DFT results

When Cs2Mg2KTlTe4 [Cm] is calculated with HSE06 (remark: doubtful: the cell and its end members may not have kept one structure), the mixing enthalpy with respect to C2/m CsMgTlTe2 and C2/m CsMgKTe2 is 5.155 meV atom⁻¹.